{"formula": "initially bare (110)-oriented rutile SnO₂ after replacement of 7.0 × 10¹⁴ O atoms/cm² with 2 Cl per atom removed", "case": "simulation cell with a 1.29 nm² cross-section parallel to the surface", "xc": "r2SCAN+rVV10", "remark": "a rebuilt layer, which a real surface needn't reach; sensitive to the slab's thickness", "ΔE_vac vs. the unmodified surface (referenced to the potential deep in the slab) [eV]": 0.68}
{"formula": "polar orthorhombic (Pca21) HfO₂ with Cr on 18.8% of the cation sites and compensating vacancies on 4.69% of the O sites", "case": "0 GPa, Hf₂₆Cr₆O₆₁ quasirandom supercell, single configuration, single domain, 1-axis on the long axis, 3-axis on the polarization vector as defined from cubic fluorite", "xc": "r2SCAN+rVV10", "remark": "not checked against measurements", "C44 [GPa]": 85, "C55 [GPa]": 51, "C66 [GPa]": 85}
{"formula": "RuAl (ruthenium aluminide)", "sg": "Pm3̄m", "case": "Mg_Al", "xc": "DFT-r2SCAN", "relaxation volume V_rel calculated with a supercell of 216 lattice sites [Å^3]": 3.0, "shortest defect–Ru distance [Å]": 2.63, "QTAIM charge of the Mg defect atom [e]": 1.60}
{"formula": "reaction [YF₅(H₂O)]²⁻ + F⁻ ⇌ [YF₆]³⁻ + H₂O in aqueous solution", "xc": "ωB97M-V/SMD//B3LYP-D4 with no outer waters", "remark": "this method missed its lab check; the method's mean absolute error on like measurements is 8.1 log units", "log₁₀ K_bind (25 °C)": 7.8, "ΔG°_rxn(25 °C) [kJ mol⁻¹]": -44.4}
{"formula": "Σ97 (978)[11-2] symmetric tilt grain boundary in bcc Mo", "xc": "PBEsol + Landauer transport", "remark": "the same calculation in r2SCAN missed its lab check", "specific resistance [fΩ m²]": 0.751, "mean electron reflection probability [%]": 48.4, "Landauer G/A [×10¹⁵ S/m²]": 0.6451}
{"formula": "amorphous mixed oxide of indium, gallium and zinc in the atomic proportions 5:1:6", "case": "In atom (bonded to 6 O; 3.99 Å from the defect) at interstitial H (charge -1; as a hydroxyl; nearest metals Zn at 2.1 Å, In at 2.4 Å, Zn at 2.5 Å, Zn at 2.6 Å and Zn at 2.9 Å)", "xc": "DFT-r2SCAN", "remark": "not checked against measurements; a learned potential made the glass; the structure isn't a minimum in HSE06; it may ionize in a larger cell; metals trap two of the electrons, and in HSE06 such forms are almost never as stable as charge +1; includes a lasting rearrangement of the glass; without the cell's charged background, about 0.2 eV higher per unit of positive charge; with the core hole its sign may differ", "In 1s XPS binding energy shift (initial-state approximation) referenced to the mean of all In sites in the defect-free film [eV]": -0.36, "In 1s BE shift (initial state only, same atom, defective minus pristine) [eV]": 0.04}
{"formula": "reaction Pt(CH2)(CH3)2(Cp)* → Pt(CH3)2(Cp)* + CH2* on Si-terminated PtSi(011) (axes b < a < c)", "xc": "harmonic transition-state theory on r2SCAN+rVV10//rev-vdW-DF2", "remark": "the same calculation in rev-vdW-DF2 missed its lab check on barriers", "log₁₀ of the forward rate constant kf (s⁻¹) at 200 °C": 1.7, "log₁₀ of the forward rate constant kf (s⁻¹) at 300 °C": 3.8, "log₁₀ of the forward rate constant kf (s⁻¹) at 400 °C": 5.3, "log10 of the reverse rate coefficient in s⁻¹ per surface site at 300 °C, for unit coverages of the reacting species": 5.2}
{"formula": "methylated amorphous SiO₂ with 2.8 × 10¹⁴ Si-CH₃/cm² and 1.4 × 10¹⁴ OH/cm² (SiOCH model)", "case": "reaction O-H* + Si(nPr)(OMe)3 → O-Si(nPr)(OMe)2* + MeOH (Si(nPr)(OMe)3 = trimethoxy(propyl)silane), cell footprint 1.45 nm²", "xc": "rev-vdW-DF2//r2SCAN+rVV10", "remark": "not checked against measurements; one patch of a glass that a learned potential made; the slab may have a lower form", "reaction energy with the products still adsorbed, referenced to the separated reactants [eV]": -0.93, "energy of the separated products relative to the separated reactants [eV]": -0.62, "ΔE_des (gaseous product) [eV]": 0.30}
{"formula": "reaction W(CO)(NO)⁺(g) → W(NO)(g) + CO⁺(g)", "xc": "ωB97M-V//ωB97X-D3(BJ)", "remark": "not checked against measurements; a ground state's spin is unsure; spin-contaminated", "reaction energy for dissociation at 0 K [eV]": 8.45}
{"formula": "an adlayer of atomic C on Ir(111)", "case": "1.03 nm² cell", "xc": "rev-vdW-DF2", "Φ at 1.0 adsorbates per nm² [eV]": 5.78, "average net Bader charge on each adsorbate at 1.0 nm^-2 [e]": -0.46, "Φ at 3.9 adsorbates per nm² [eV]": 5.92, "average net Bader charge on each adsorbate at 3.9 nm^-2 [e]": -0.44, "Φ at 5.8 adsorbates per nm² [eV]": 6.02, "average net Bader charge on each adsorbate at 5.8 nm^-2 [e]": -0.41}
{"formula": "amorphous mixed oxide of indium, gallium and zinc in the atomic proportions 4:1:1", "case": "O atom (bonded to 4 In; 2.75 Å from the defect) at an O vacancy holding two H (charge +2; as one H on metal and a hydroxyl; the missing O was bonded to 3 In and 1 Zn; nearest metals Zn at 1.9 Å, In at 2.1 Å, In at 2.2 Å, In at 2.4 Å and In at 3.6 Å)", "xc": "HSE06 on r2SCAN geometries", "remark": "such values missed their lab check; a learned potential made the glass", "¹⁷O quadrupolar coupling constant C_Q [MHz]": 1.61}
{"formula": "bare TiC(100) surface", "case": "reaction MoO2Cl2 → MoO2Cl* + Cl*, cell footprint 1.21 nm²", "xc": "r2SCAN+rVV10", "remark": "the saddle may be that of another motion", "q_Bader of the reacting C atom at the transition state [e]": -1.64, "q_Bader of the reacting Mo atom at the transition state [e]": 2.16, "q_Bader of the reacting Cl atom at the transition state [e]": -0.65}
{"formula": "transition state 2 of the aqueous Si(NH₂)₂(OH)-NHSiH₃ + H₃PO₄ reaction (Si-N cleavage, silicon nitride cluster model)", "case": "3 further explicit waters, etchant at 1 mol/L, associative path; at this point: H transfer", "xc": "ωB97M-V/SMD//B3LYP-D4", "Si-N WBO (bond to leaving group)": 0.61, "q_IAO(central Si) [e]": 1.76, "IAO partial charge of the leaving nitrogen atom [e]": -1.08}
{"formula": "gaseous ZnMe(OiPr)⁺", "case": "doublet, cation of: isopropoxo(methyl)zinc", "xc": "ωB97X-D3(BJ)", "zero point energy (ZPE) [eV]": 3.592}
{"formula": "Al adatom on Al-terminated Cmmm Al2Ti(110)", "case": "ideal cleavage, energetically preferred termination, b > a", "xc": "RPBE", "remark": "the same calculation in r2SCAN missed its lab check on pure metals' adatoms; uses lower magnetic states in which it wasn't relaxed; this ideal face wouldn't be stable in equilibrium", "migration energy Em for motion along [001] [eV]": 0.68, "Em (⊥ [001]) [eV]": 0.91}
{"formula": "elementary step CH₃C(N)NC(CH₂)O* + * → CH₃C(N)NCCH₂* + O* on Cu(111)", "xc": "harmonic transition-state theory on r2SCAN+rVV10//rev-vdW-DF2", "remark": "the same calculation in rev-vdW-DF2 missed its lab check on barriers", "log₁₀ of the forward rate constant kf (s⁻¹) at 200 °C": -2.0, "log₁₀ of the forward rate constant kf (s⁻¹) at 300 °C": 0.7, "log₁₀ of the forward rate constant kf (s⁻¹) at 400 °C": 2.6, "log10 of the reverse rate coefficient in s⁻¹ per surface site at 300 °C, for unit coverages of the reacting species": 8.6}
{"formula": "the gas-phase dissociative electron attachment e⁻ + ReOCl3 → ReCl3⁻ + O", "xc": "B2GP-PLYP-D3(BJ)//ωB97X-D3(BJ)", "remark": "not checked against measurements; a ground state's spin is unsure", "thermochemical threshold Eth(0 K) [eV]": 4.22}
{"formula": "structural model 2 of SiO₂ on (001)-oriented Si", "case": "O atom (bonded to 2 Si at 1.64 to 1.66 Å with an angle of 137°; 2.9 Å from the defect's centre; 1.2 Å into the amorphous SiO2 from the interface) at a regular Si-Si bond with added NH (charge 0; 1.4 Å into the Si from the interface) in a stack", "xc": "r2SCAN ΔSCF on HSE06 geometries", "remark": "atoms' shifts narrowly missed their lab check; one small model of the interface", "defect-induced shift in the O 1s binding energy of the same atom [eV]": 0.13}
{"formula": "amorphous InGaZnO₄ cooled from the melt at 270 K/ps", "case": "hydroxyl's O at interstitial H (charge +1)", "xc": "r2SCAN with half a core hole", "remark": "such values missed their lab check; a learned potential made the glass; some sites include a lasting rearrangement of the glass", "mean O K-edge absorption onset over the 3 sites bonded to 1 In, 1 Ga and 1 Zn (cross-section threshold 0.25 Mb, 1 eV broadening, calibrated to the measured ZnO peak) [eV]": 533.89, "centroid of the O K-edge X-ray absorption spectrum between 528 and 548 eV, broadened by 1 eV, aligned to the experimental peak of ZnO and averaged over 16 sites [eV]": 540.15, "O K-edge XANES centroid energy (min. of 16 sites, range 528–548 eV, broadening 1 eV, calibrated to the expt. ZnO peak) [eV]": 539.76, "maximum over 16 sites of the intensity-weighted mean energy of the O K-edge absorption in the 528–548 eV range, with 1 eV broadening and calibration to the measured ZnO peak [eV]": 540.65, "1σ width of the distribution of O K-edge spectral centroids over 16 absorbing sites [eV]": 0.26, "O K-edge XANES centroid over 528–548 eV, mean of the 3 sites coordinated to 2 In and 1 Zn, with 1 eV broadening and energies calibrated to the measured ZnO peak [eV]": 539.93}
{"formula": "amorphous Nb2O5", "case": "one H2 molecule, at one cell's bottleneck, in a ring of 6 Nb and 6 O atoms, centred 1.95 Å from the nearest atom of the undisturbed glass, closest contact H to O 1.93 Å", "xc": "transition-state theory on r2SCAN+rVV10", "remark": "not checked against measurements; a learned potential made the glass; uncertain by an order of magnitude or more; a real film may be far more permeable", "log₁₀[P/(mol m⁻¹ s⁻¹ Pa⁻¹)] (that cell, dilute gas, 25 °C)": -26.7, "log₁₀[P/(mol m⁻¹ s⁻¹ Pa⁻¹)] (that cell, dilute gas, 200 °C)": -21.7, "log₁₀[P/(mol m⁻¹ s⁻¹ Pa⁻¹)] (that cell, dilute gas, 400 °C)": -19.1}
{"formula": "polar orthorhombic (Pca21) Hf0.5Zr0.5O2 with Ce on 3.12% of the cation sites", "case": "stress-free, one quasi-random Zr16Hf15CeO64 cell, uniform polarization reversal through the tetragonal structure", "xc": "DFT-PBEsol", "remark": "not checked against measurements", "transition-state energy for polarization switching, relative to the initial polar state [meV per formula unit]": 51.9, "ΔE(reversed − initial), same dopant site occupancy [meV per formula unit]": 0.2, "spontaneous polarization Ps (half the switched charge along c) [μC/cm²]": 53.1}
{"formula": "Au(111)/Pca2_1-Hf₀.₅Zr₀.₅O₂(111)/Au(111) junction in short circuit", "case": "6 cation planes thick, ordered alloy, fcc Au strained to fit the film, abrupt single-domain model, polarization counted from cubic fluorite, at the interface that the polarization points away from", "xc": "r2SCAN+rVV10", "remark": "not checked against measurements; the electrode is strained by up to 7.2%; an electrode reconstructed", "number of contacts from film Hf to electrode Au, normalized by interface area [per nm²]": 2.2, "min. contact length (film Hf to electrode Au) [Å]": 3.44, "average Hf(film)–Au(electrode) bond length [Å]": 3.44}
{"formula": "clean Si(001)-2×1, with one Sn atom just under the site", "case": "reaction Si2H6(g) → Si2H5* + H* (dissociative adsorption) at the two atoms of one dimer (bare Si and bare Si), 2.36 nm² cell", "xc": "transition-state theory on r2SCAN+rVV10", "remark": "this method missed its lab check on barriers", "log10 of the rate coefficient in s⁻¹ for crossing the barrier out of the adsorbed state at 800 °C": 11.4, "log10 of the rate coefficient in s⁻¹ for crossing the barrier out of the adsorbed state at 1000 °C": 11.6}
{"formula": "Ru (ruthenium)", "sg": "P6₃/mmc", "case": "(101̄1) facet, unreconstructed, terrace cut so that the smaller interplanar distance is outermost", "measured": "Ru (hcp, P63/mmc): work function 4.52 eV (photoelectric)", "xc": "DFT-PBEsol", "remark": "not checked against measurements", "work function φ [eV]": 5.06}
{"formula": "H-passivated Si(100)-2×1 with each dimer atom bonded to one H", "case": "reaction PCl3 → PCl2* + Cl* (opening one of the surface's Si-Si bonds), cell footprint 1.18 nm², gas pressure set to 10 Pa", "xc": "transition-state theory on rev-vdW-DF2//r2SCAN+rVV10", "remark": "this method missed its lab check on sticking probabilities; with estimated vibrations", "log10 of the rate constant from the adsorbed state in s⁻¹ at 250 °C": -2.4}
{"formula": "CHCHC adsorbate on (021)-oriented C49 TiSi₂ terminated by its Si plane (lattice constants a < c < b)", "xc": "rev-vdW-DF2", "minimum bond length from adsorbed-species carbon to surface silicon [Å]": 1.85, "minimum bond length from adsorbed-species carbon to surface titanium [Å]": 2.14, "maximum C-C bond length within the adsorbate [Å]": 1.42, "C–H bond length in the adsorbate [Å]": 1.10}
{"formula": "reactant complex (RC) for the ligand-exchange reaction SiH₃N(CH₃)₂ + AlI₃ → SiH₂IN(CH₃)₂ + AlHI₂ in the gas phase", "case": "singlet state", "xc": "PBE0-D3(BJ)//ωB97X-D3(BJ)", "remark": "not checked against measurements", "relative enthalpy at 298 K (vs. separated reactants) [kJ mol⁻¹]": -143.8}
{"formula": "gaseous NiCpF⁺", "case": "cation of: (cyclopentadienyl)fluoronickel", "xc": "ωB97M-V//ωB97X-D3(BJ)", "remark": "spin-contaminated", "multiplicity of the electronic ground state": 2}
{"formula": "bare Co(0001)", "case": "reaction AlMe2(OiPr) → AlCH3* + CH3* + C3H7O* (in which further bonds part too; AlMe2(OiPr) = isopropoxodimethylaluminium), 0.84 nm² cell", "xc": "optB88-vdW//r2SCAN+rVV10", "remark": "r2SCAN+rVV10 missed its lab check on barriers; a higher saddle may lie on the way; a lower path may exist; other bonds change too", "reaction barrier from the adsorbed state [eV]": 0.90, "apparent barrier (transition state vs. separated reactants) [eV]": -0.79, "maximum activation energy from any minimum along the reaction path [eV]": 0.94}
{"formula": "monoclinic hafnium oxide", "sg": "P2₁/c", "case": "Zr_Hf-Nᵢ associate, charge +1, C1 symmetry, local vibrational mode: the only one", "xc": "DFT-r2SCAN", "remark": "its lab check passed, but had no case like this", "isotopic shift in harmonic frequency on replacing the defect's ¹⁴N with ¹⁵N [1/cm]": -14.5, "harmonic wavenumber shift Δν for ¹⁸O-for-¹⁶O substitution at one oxygen atom 1.46 Å from the defect's nitrogen [1/cm]": -15.0}
{"formula": "In₂O₃ (amorphous)", "case": "In atom (bonded to 5 O; to 6 O without the defect; 2.26 Å from the defect) at an O vacancy (charge 0; the missing O was bonded to 3 In; nearest metals In at 1.5 Å, In at 2.0 Å, In at 2.3 Å, In at 3.4 Å and In at 3.6 Å)", "xc": "DFT-r2SCAN", "remark": "such values missed their lab check, which had only other elements; a learned potential made the glass; it may ionize in a larger cell", "C_Q(¹¹⁵In) [MHz]": -177, "quadrupolar asymmetry": 0.73}
{"formula": "rutile polymorph of TiO₂", "case": "(001) film coherently strained to WO₂, space group I4̄", "xc": "DFT (LDA)", "remark": "not checked against measurements", "theoretical Eg [eV]": 2.39}